At the LDA+U level, C4H12Br4FeAs [F-43m] shows a calculated band gap of 1.86 eV.
According to PBEsol, Al6 Fe1 Ga2 [P-62m] has a calculated band gap of 0.00 eV.
According to TPSS, In3Sc2N5 [C2/m] (+3% uniaxial strain along [001]) has a calculated band gap of 1.12 eV.
At the HSE06 level, Al1 Ge1 Hf1 [Cmcm] (biaxial ε∥ = +1.5%, (001) plane) shows a calculated band gap of 0.00 eV.